Al3Ti (I4/mmm), Mg on Ti's site, D022 structure by PBEsol + defect scattering theory (remark: not checked against measurements) → residual resistivity in the dilute limit (averaged over directions) 37.4 μΩ cm per at.%
wurtzite-type GaN with scandium substituted on 33.3% of the cation sites, (0001) thin film under -1% biaxial strain, one quasirandom Ga₃₂Sc₁₆N₄₈ supercell by r²SCAN+rVV10 (remark: not checked against measurements) → lattice constant a 3.266 Å, lattice constant c 5.245 Å
gas-phase protolysis Pt(MeCp)(CH3)3 + HCOOH → Pt(HCOO)(MeCp)(CH3)2 + CH4 by ωB97X-D3(BJ) → transition-state entropy at 298 K and 1 bar (relative to the separated reactants, singlet path, step 1 of 2) -190.9 J/(mol K), zero-point contribution to the transition-state enthalpy (relative to the separated reactants, singlet path, step 1 of 2) -5.9 kJ/mol
HF-mediated hydrolytic Ge–Ge scission of Ge(GeH₃)(OH)₂-GeH₃, a cluster model for germanium, in water, extra explicit H2O: 3, etchant: 1 mol/L, pathway: direct, no adduct by r²SCAN-D4/SMD//B3LYP-D4 (remark: this method missed its lab check; the change with temperature is unreliable; ωB97M-V's barriers for Ge and SiGe are far above those from measured etch rates) → log10 of the Eyring rate per bond in s⁻¹ (80 °C, 1 mol/L of etchant) -8.1
In-Ga-Zn oxide (amorphous, 4:2:3 metal atomic ratio), In atom (bonded to 6 O; 3.94 Å from the defect) at an O vacancy holding two H (charge +2; as one H on metal and a hydroxyl; the missing O was bonded to 3 In; nearest metals In at 2.0 Å, In at 2.2 Å, In at 2.2 Å, Ga at 3.0 Å and Zn at 3.1 Å) by r2SCAN (remark: such values missed their lab check, which had only other elements; a learned potential made the glass) → quadrupole coupling C_Q of ¹¹⁵In -149 MHz, field-gradient asymmetry η 0.04
MgSiO₃ in non-crystalline form, reaction Si-O + HF → Si-F + H-O of one molecule with one Si-O bond, at one 1.59 Å bond of the attacked SiO4 unit, selected for low transition-state energy, the leaving O bound to 1 Si and 2 Mg at 90° and 135° from the bond by r²SCAN+rVV10 (remark: barely checked against measurements; a learned potential made the glass; other bonds change too; probably about 0.2 eV too low, to judge by coupled cluster on molecules; the search is unsure in glasses with a metal; the highest of 2 saddles; includes the molecule's move from another atom, where it may react more easily; the attacked bond doesn't fully break) → activation barrier (from the molecule's lowest state beside the bond) 0.79 eV
wurtzite-type Al₀.₈₃Sc₀.₁₇N with lanthanum substituted on 2.08% of the cation sites, zero stress, single Al₃₉Sc₈LaN₄₈ SQS, homogeneous polarization switching via the nonpolar h-BN-like phase by r²SCAN+rVV10 (remark: not checked against measurements) → switching barrier 172.3 meV per formula unit, energy of the reversed state relative to the start, with the dopants left in place 2.6 meV per formula unit, spontaneous polarization (half the charge switched along c) 123.0 μC/cm²
amorphous gallium zinc oxide (Ga:Zn = 5:1 in atomic ratio) with interstitial chlorine, at a site where it rests at charge -1 as a chloride ion, with Cl bonded to Ga at 2.38 Å, Ga at 2.44 Å, Zn at 2.82 Å, Fermi level at the conduction band minimum, against ½Cl2 by HISS (remark: a learned potential made the glass; not checked against measurements; one site in one model) → formation energy (charge -1) -1.73 eV
reaction of adsorbed ScCl with adsorbed H to give adsorbed Sc and adsorbed HCl on Al/Sc-terminated Al₃Sc(111) by r²SCAN+rVV10//rev-vdW-DF2 (remark: the same calculation in rev-vdW-DF2 missed its lab check; no saddle, and the path may rise further) → energy of the proposed path's top above the separately adsorbed reactants 3.12 eV
a single W adatom on Cu(100) by PBEsol (remark: the same calculation in r2SCAN+rVV10 missed its lab check on barriers; functionals disagree on its spin) → hopping diffusion barrier in the easiest direction 0.848 eV, barrier for exchange with a surface atom 0.527 eV
rock-salt TiC (Fm-3m), averaged over orientations, single crystal with fully diffuse surfaces by r²SCAN + a Boltzmann size-effect model (remark: not checked against measurements; its bulk resistivity comes from a calculation that missed its lab check) → square-wire resistivity at 295 K (5 nm wide) 58.4 μΩ cm, square-wire resistivity at 295 K (10 nm wide) 35.1 μΩ cm, square-wire resistivity at 295 K (20 nm wide) 23.1 μΩ cm, square-wire resistivity at 295 K (50 nm wide) 15.9 μΩ cm
EI fragmentation SeBr + e⁻ → Br⁺ + Se + 2e⁻ in the gas phase by r²SCAN-D4//ωB97X-D3(BJ) (remark: not checked against measurements) → thermochemical threshold energy at 0 K 14.31 eV
AlF₃(ads) → AlF₂(ads) + F(ads) on the W(110) surface by optB88-vdW//rev-vdW-DF2 (remark: the same calculation in rev-vdW-DF2 missed its lab check) → activation barrier from the adsorbed reactant 0.62 eV, energy of the transition state relative to the gas-phase reactant -1.38 eV
amorphous MoO₃ slab with a surface OH density of 4.1 per nm², modeling the native oxide on molybdenum, HfCl4 adsorbed on a full inhibitor layer of butanethiol (bound by BuSH + OH* → C4H9S* + H2O; 4.1 per nm²), 1.46 nm² surface unit cell, gas-phase pressure of 10 Pa by transition-state theory on HSE06-D3(BJ)//r²SCAN+rVV10 (remark: not checked against measurements; one patch of a glass that a learned potential made; with estimated vibrations) → log10 of the equilibrium fractional coverage by the intact molecule, ignoring reactions (250 °C) -9.6
amorphous Ga-Zn oxide (Ga:Zn = 1:2), Ga atom (neighbours O at 1.86, 1.88 and 1.94 Å; nearest metal Zn at 3.17 Å; 1.72 Å from the defect) with the most spin in its sphere at an O vacancy (charge +1; the missing O was bonded to 2 Ga and 2 Zn; nearest metals Ga at 1.7 Å, Zn at 2.4 Å, Zn at 2.7 Å, Ga at 2.9 Å and Zn at 3.3 Å) by LAK on r²SCAN geometries (remark: a learned potential made the glass; it may ionize in a larger cell; this form is never the stable one in HSE06) → net s spin on the atom (in its PAW sphere) 0.190 electrons, net p spin on the atom (in its PAW sphere) 0.118 electrons, net d spin on the atom (in its PAW sphere) -0.005 electrons
gaseous SiMe2(NC4H8), name: dimethyl(pyrrolidino)silicon by ωB97M-V//ωB97X-D3(BJ) → root-mean-square radius of the orbital emptied by vertical ionization 1.9 Å
SiH₃F* → SiH₂F* + H* step on the Si-terminated IrSi(011) slab (axes b < a < c) by RPBE//rev-vdW-DF2 (remark: it probably has a faster way to split; DFT didn't follow the whole path; the saddle is mainly another motion than the bond's breaking) → energy of the transition state relative to the gas-phase reactant 0.17 eV
pristine Ir(111), C atom (bonded to 3 H and C; one of 4 alike) of intact adsorbed Si(OEt)4, areal coverage of 0.98 per square nanometer by PBEsol ΔSCF on r²SCAN+rVV10 geometries (remark: not checked against measurements) → core-level C 1s binding-energy shift (relative to C bonded to 3 H and C in gaseous Si(OEt)4, after adding the adsorbate-free surface's work function) -0.35 eV
dried amorphous SiO2, with strained, exposed Si and 1.4 free OH per nm², Al atom (in CH3AlCl; bonded to C and Cl, and to O of the surface) of reacted AlMe2Cl (split into CH3AlCl (on O) and CH3 (on Si)), coverage 0.69 per nm² by PBEsol ΔSCF on r²SCAN+rVV10 geometries (remark: its lab check passed, but had no case like this; one small patch, and a learned potential made the glass; the surface is metastable, as it has a lower form; its calibration, in a metal, may not carry over; other products may be lower) → core-level Al 2p3/2 binding energy (from the vacuum level of the adsorbate-free surface, calibrated to one measured line) 80.72 eV
wurtzite GaN co-doped with Ca (16.7% of cation sites) and Si (16.7% of cation sites), (0001) thin film under +2% biaxial strain, one quasirandom Ga₃₂Ca₈Si₈N₄₈ supercell by LDA (remark: not checked against measurements) → longitudinal sound speed along c at open circuit 7.43 km/s
gas-phase ion-pair formation e⁻ + ZrMe3 → ZrMe2⁺ + CH3⁻ + e⁻ by r²SCAN-D4//ωB97X-D3(BJ) (remark: not checked against measurements) → thermochemical threshold energy at 0 K 9.33 eV
TiSi2 (Fddd), Br trapped at a vacancy of Si, Br next to 5 Ti and 9 Si, including the vacancy's formation, Br taken from Br2 gas, removed Si referred to the pure element by r2SCAN (remark: not checked against measurements) → solution energy (without zero-point energy) 1.65 eV, solution energy (with zero-point energy) 1.67 eV
gas-phase oxygen atom transfer reaction MoOCl₃ + CO → MoCl₃ + CO₂ by PW6B95-D3(BJ)//ωB97X-D3(BJ) (remark: the same calculation in ωB97M-V missed its lab check on transition metals' reaction enthalpies) → reaction enthalpy at 298 K 26.3 kJ/mol
single Ga atom on a freestanding h-BN sheet, one layer thick, with one N atom removed by r²SCAN+rVV10 (remark: not checked against measurements) → barrier to pass through the sheet from where it lands (from above) 3.39 eV, barrier to pass through the sheet from where it lands (from below) 3.39 eV
AlH3 adsorbed on Rh(111) by rev-vdW-DF2 (remark: this method missed its lab check) → adsorption energy (negative if bound) -3.74 eV, formation energy (against Al(s) and H2(g)) -2.36 eV
monoclinic HfO2 (P21/c), Br on O's site, on the 4e site with 3 Hf + 1 O neighbours at a mean 2.19 Å by DD-RSH-CAM (remark: a lower state may be missing; this method missed its lab check on levels) → zero phonon line (hole capture at charge 0) 5.97 eV, relaxation energy (hole capture at charge 0) 0.95 eV, mean phonon energy (hole capture at charge 0) 65 meV, lower bound on the Huang Rhys factor (hole capture at charge 0) 14.6, classical barrier to nonradiative capture (hole capture at charge 0) 6.65 eV, emission peak if radiative (hole capture at charge 0) 5.02 eV
gas-phase dissociative ionization e⁻ + TaCl4(OtBu) → TaCl3(OtBu) + Cl⁺ + 2 e⁻ by r²SCAN-D4//ωB97X-D3(BJ) (remark: not checked against measurements) → thermochemical threshold energy at 0 K 17.06 eV
reaction NiCp2* → Ni(cyclo[CCHCHCHCH])(Cp)* + H* on Ni(111) by r²SCAN+rVV10//rev-vdW-DF2 (remark: the same calculation in rev-vdW-DF2 missed its lab check) → activation barrier from the adsorbed reactant 0.91 eV, energy of the transition state relative to the gas-phase reactant -0.72 eV
atomic H adsorbed on Si-terminated tetragonal MoSi2(112) precovered with 3.2 CH per nm², simulation cell of 1.24 nm² in the surface plane by r²SCAN+rVV10//rev-vdW-DF2 (remark: the same calculation in rev-vdW-DF2 missed its lab check on clean surfaces) → formation energy (against H2(g)) -0.78 eV, change in adsorption energy from the clean surface (positive if weaker) -0.16 eV
CH₃N(CH₂)CHCHN(CH₂)CH₂* → CH₃N(CH)CHCHN(CH₂)CH₂* + H* step on the Ni-terminated δ-Ni₂Si(100) slab (axes b < a < c) by harmonic transition-state theory on RPBE//rev-vdW-DF2 → log10 of the forward rate constant in s⁻¹ (200 °C) 3.2, log10 of the forward rate constant in s⁻¹ (300 °C) 4.9, log10 of the forward rate constant in s⁻¹ (400 °C) 6.1, log10 of the backward rate constant in s⁻¹ (300 °C, per site at unit coverages) 7.4
amorphous Ta₂O₅ with 4.7 OH/nm², reaction Ru(chd)(CO)3 → Ru(chd)(CO)2* + CO (Ru(chd)(CO)3 = tricarbonyl(1,3-cyclohexadiene)ruthenium), lateral cell area: 1.27 nm² by rev-vdW-DF2//r²SCAN+rVV10 (remark: not checked against measurements; one patch of a glass that a learned potential made; the slab has a lower form) → reaction energy (from the separated reactants to the adsorbed products) 0.42 eV, reaction energy (from the separated reactants to the separated products) 0.56 eV, desorption energy of the gaseous product 0.14 eV
Si (Fd3̄m, No. 227), B dopant on the Si lattice site at the Shockley partial with 90° between its line and Burgers vector, Burgers vector 1/6⟨112⟩, line along ⟨110⟩, glide plane (111), core structure: glide set, with the single-period reconstruction, one defect per 15.4 Å of line by HSE06 on r²SCAN geometries (remark: the same calculation in r2SCAN missed its lab check) → binding energy to the dislocation (positive if they attract, charge -1) 0.44 eV